Simulation summary

| Compound | Symmetry | Case | Method | Result |
|---|---|---|---|---|
| Tl2MgNiAl10F36 | P-1, triclinic | (110)-oriented surface | r2SCAN | E_surf 0.9 J m⁻² |
| LuAlO3 | Pnma, orthorhombic | (120)-oriented surface | r2SCAN | E_surf 1.9 J m⁻² |
| Ba3TeO6 | I41/a, tetragonal | - | r2SCAN+rVV10 | heat of formation -2.6 eV atom⁻¹ |
| Ca3SnTe4 | Pm-3m, cubic | (100)-oriented surface | r2SCAN | E_surf 0.3 J m⁻² |